Calculated properties

* AgAs$_3$Sn$_2$ (No. 9): r2SCAN+rVV10 (remark: only rough, in a semimetal) intermediate principal plasma energy normalized to the largest 0.62